Calculations on Si(CH$_{3}$)(CHCH$_{2}$) on the (111) surface of copper with rev-vdW-DF2 yield a total net Bader charge summed over the adsorbate atoms of 0.17 e, a Δφ on adsorption at 0.9 nm² per adsorbate of -0.78 eV and a highest harmonic vibrational frequency of the adsorbate of 3078 cm^-1. Calculations on the gas-phase dissociation HCOOMe⁻ (in loosely held pieces) → OCH3 + HCO⁻ (parent molecule: methyl formate) with ωB97M-V//ωB97X-D3(BJ) (remark: not checked against measurements; the ion is at best metastable) yield an energy change on dissociation at 0 K of 3.64 eV.